* otherwise clean Si(001)-2×1, reaction H* + H* → H2(g) (recombinative desorption) at facing atoms of two dimer rows (Si-H and Si-H), 2.36 nm² cell: r2SCAN+rVV10 (remark: a bare dimer is flat rather than buckled in some state; its electronic state is in doubt) R(H-H) in the transition-state geometry, new bond 0.96 angstrom, transition-state interatomic distance of the Si–H bond broken in the reaction, smaller of two values 2.00 angstrom, transition-state interatomic distance of the Si–H bond broken in the reaction, larger of two values 2.02 angstrom, lower bound on the TS imaginary frequency 387 cm⁻¹
* amorphous SiO$_2$ with 4.1 OH/nm², reaction O-H* + SiH3(NSi2H6) → O-SiH2(NSi2H6)* + H2, 1.45 nm² cell: r2SCAN+rVV10 (remark: one patch of a glass that a learned potential made; the slab has a lower form) H-H separation at the saddle point (bond formed in the reaction) 1.21 angstrom, d$_{TS}$(Si–O) of the bond formed in the reaction 1.80 angstrom, d$_{TS}$(H–O) of the bond formed in the reaction 1.12 angstrom, O-H interatomic distance at the TS geometry (shorter of two bonds broken in the reaction) 1.07 angstrom, oxygen–hydrogen distance in the transition state for the longer of the two such bonds broken in the reaction 1.27 angstrom, Si–H separation at the saddle point for the bond that breaks 1.69 angstrom
* Si(110) surface with its remaining dangling bonds terminated by H, reaction SiH3* + H* → SiH2* + H2(g) (elimination from an adsorbed fragment; the group's H leaves with the other site's H) at two bonded surface atoms (Ge-SiH3 and Ge-H), 1.25 nm² cell: r2SCAN+rVV10 R(H-H) in the transition-state geometry, new bond 0.82 angstrom, transition-state interatomic distance of the Si–H bond broken in the reaction 2.09 angstrom, transition-state interatomic distance of the Ge–H bond broken in the reaction 2.26 angstrom, lower bound on the TS imaginary frequency 264 cm⁻¹